| Compound | System | Method | r_Co–C (bond cleaved in the reaction) [Å] | Cobalt-carbon bond order from Mayer analysis for the bond that the reaction breaks | r_H–O (bond cleaved in the reaction) [Å] | Hydrogen-oxygen bond order from Mayer analysis for the bond that the reaction breaks | d(Co–O) for the bond formed by the reaction [Å] | Mayer bond order of the Co–O bond formed in the reaction |
|---|---|---|---|---|---|---|---|---|
| product complex of the gas-phase reaction CoCp2 + C6H5OH → Co(OC6H5)Cp + CpH | doublet; second reactant: a molecular model of a phenolic hydroxyl; surface modeled: an oxidised carbon mask, or a resist | ωB97X-D3(BJ) | 2.11 | 1.08 | 4.51 | 0.00 | 1.82 | 0.82 |